Compound	Symmetry	Theory	Result
HfIn2O5	Pnma	Boltzmann equation in the hybrid HSE06	share of the lattice thermal conductivity that is tunnelling between modes at 300 K by the Boltzmann equation in HSE06 27.73 %; ratio of the lattice thermal conductivity in HSE06 at 300 K in the best direction to that in the worst 1.4; lattice thermal conductivity in HSE06 at 300 K in the worst direction 2.05 W/(m K); mean width of the phonons, as a share of their frequency, in HSE06 at 300 K 6.1 %; mean lattice thermal conductivity at 300 K by the Boltzmann equation in HSE06 2.55 W/(m K)
V2Mg4O9	P-3c1	Boltzmann equation in the hybrid HSE06	share of the lattice thermal conductivity that is tunnelling between modes at 300 K by the Boltzmann equation in HSE06 18.63 %; ratio of the best direction's lattice thermal conductivity to the worst's at 300 K by the Boltzmann equation in HSE06 1.14; lattice thermal conductivity in its worst direction at 300 K by the Boltzmann equation in HSE06 4.70 W/(m K); mean width of the phonons, as a share of their frequency, at 300 K by the Boltzmann equation in HSE06 2.95 %; mean lattice thermal conductivity at 300 K by the Boltzmann equation in HSE06 4.92 W/(m K); mean lattice thermal conductivity in HSE06 at 300 K in grains of 20 nm 2.8 W/(m K)